Calculated properties

Task: estimate the transition-state theory with Eckart tunneling on ωB97M-V//ωB97X-D3(BJ) result for the gas-phase reaction MoOF4 + SiH(NH2)3 → MoH(O)F3 + SiF(NH2)3 (second reactant: a molecular model of a hydride on nitride; surface modeled: silicon nitride) (remark: not checked against measurements; another of the model's groups binds in the highest saddle, which may lie too low).
Answer: log10 of the reaction probability per collision (100 °C, high-pressure limit) -10.3, log10 of the reaction probability per collision (200 °C, high-pressure limit) -9.6, log10 of the reaction probability per collision (300 °C, high-pressure limit) -9.2 and log10 of the reaction probability per collision (400 °C, high-pressure limit) -8.9